Experimentally, Y5Pb3 (P63/mcm) has a formation enthalpy of -535.2 kJ/mol (direct isoperibol calorimetry). Y5Pb3 (P63/mcm) was studied in BEEF-vdW, with its ensemble's spread, where its E_f equals -0.53 eV/atom.
As measured, RuAl (Pm-3m) has a formation enthalpy of -120 kJ/mol, or -0.64 eV/atom. B2 RuAl (Pm-3m) was studied in HSEsol, where its E_f equals -0.81 eV/atom.
Measurements on CdSe (α (hexagonal), P63mc) find a formation enthalpy of -136 kJ/mol, or -0.705 eV/atom (298 K). cubic CdSe (F-43m) was studied in LAK, where its E_f equals -0.84 eV/atom.
In the lab, TiF3 (R-3c) shows a formation enthalpy of -1435.5 kJ/mol, or -3.7195 eV/atom (298.15 K). rhombohedral TiF3 was studied in HSE06+D3, where its E_f equals -3.57 eV/atom.